- SrCuScS₃ in Cmcm, #63: r2SCAN meta-GGA (remark: without LO-TO splitting) ω_max(Γ) 318 cm^-1
- Y2BeZn2Si in P3m1: r2SCAN meta-GGA density 5.11 g/cm3, decomposition energy ΔEd (compound minus competing phases) 127 meV atom⁻¹, E_coh 3.73 eV/atom, N(EF) 0.33 per eV per atom
- Rb₂MgSiO₄ in I-4, #82: DFT-LDA E_f -2.72 eV/atom
- RaThN₂ in P6₃/mmc, #194: r2SCAN meta-GGA E_f -1.28 eV/atom
- MgCuP in Pnma, #62: r2SCAN+rVV10 Vzz(Cu) 0.62 10²¹ V/m², ηQ(Cu) 0.26, ⁶³Cu NQR frequency 1.66 MHz, ⁶³Cu quadrupole coupling constant 3.27 MHz
- NaBiNb₂S₄ in R-3m, #166: r2SCAN+rVV10 energy width ΔE of the transparent range above the lowest plasmon resonance 0.00 eV, energy width of the hyperbolic regime 0.65 eV, CIE 1976 a,b chroma 7, L* value 68, CIELAB red–green component 5, CIE b* -4
- Bi₂ScO₄I in P4/mmm, #123: r2SCAN meta-GGA electron Fröhlich coupling constant α 1.14, binding energy of the large electron polaron 51.2 meV, Fröhlich coupling constant for holes 2.42, large hole polaron binding energy 107.6 meV, mean longitudinal optical phonon energy ħω_LO 45 meV, electronic dielectric constant used for the polaron calculation 6.28
- BaSbO₂Br in Cmcm, #63: r2SCAN meta-GGA density 5.50 g/cm3, decomposition energy ΔEd (compound minus competing phases) -60 meV atom⁻¹, E_coh 4.53 eV/atom
- Ca2TiO4 in Pbca: r2SCAN, of the electrons alone, at long wavelengths refractive index 2.136, linear birefringence 0.059
- NaTlTe₂ in R-3m, #166: r2SCAN+rVV10 atomic volume 30.9 Å^3/atom
- BeSnF₄ in Pmn2₁, #31: DFT (PBEsol) E_f -2.74 eV/atom
- BaHgSbF in P4/nmm: r2SCAN+rVV10 density 7.87 g/cm3, decomposition energy ΔEd (compound minus competing phases) 7 meV atom⁻¹, E_coh 3.58 eV/atom, N(EF) 0.14 per eV per atom